With r²SCAN+U and HSE06, we obtain for K2MnNb6Cl18 (space group R-3) a static dielectric constant ε0 of 10.
Calculations on rubidium rhodizonate (space group C2/m) with r2SCAN yield a static dielectric constant ε0 of 8.